Crystal & Symmetry & Method & Refractive index & Birefringence \\
\hline
TlCa2AsTe4 & Cm & r2SCAN, of the electrons alone, at long wavelengths & 3.677 & 0.514 \\